formula & case & method & remark & result \\
\hline
hydroxylated monoclinic HfO2(-111), with 2.3 terminal OH and 2.3 bridging OH per nm² & HfCl4 adsorbed on a full inhibitor layer of aniline (bound by aniline + OH* → C6H6N* + H2O; 4.6 per nm²), less one molecule per cell,, 1.31 nm² cell, gas at 10 Pa & transition-state theory on ωB97M-V//r2SCAN+rVV10 & not checked against measurements; with estimated vibrations & base-10 logarithm of the equilibrium fractional coverage of the intact adsorbate at 250 °C, without reactions -7.8 \\
clean copper (111) surface & H2 adsorbed on a full inhibitor layer of CF3COOH (bound by CF3COOH → C2O2F3* + ½ H2; 6.1 per nm²), 10 Pa gas pressure, 1.48 nm² cell & transition-state theory on rev-vdW-DF2//r2SCAN+rVV10 & r2SCAN+rVV10 missed its lab check on layers' densities and losses & base-10 logarithm of the equilibrium fractional coverage of the intact adsorbate at 250 °C, without reactions -12.2 \\
bare TiN(100) & MoCl5 adsorbed on a full inhibitor layer of phenylphosphonic acid (bound by PhPO3H2 → PC6H6O3* + ½ H2; 4.5 per nm²), less one molecule per cell,, 1.78 nm² cell, gas at 10 Pa & transition-state theory on optB88-vdW//r2SCAN+rVV10 & not checked against measurements; each molecule is taken to wait as the bound ion; the adsorbed precursor is ionized, so this holds only at about one per cell; with estimated vibrations & base-10 logarithm of the equilibrium fractional coverage of the intact adsorbate at 400 °C, without reactions -0.1 \\
W(110) + (2×1)-O(3-fold hollow) at θ = 1/2 & bis(cyclopentadienyl)ruthenium adsorbed, 10 Pa gas pressure, 1.13 nm² cell & transition-state theory on r2SCAN+rVV10 & not checked against measurements & base-10 logarithm of the equilibrium fractional coverage of the intact adsorbate at 250 °C, without reactions -5.3 \\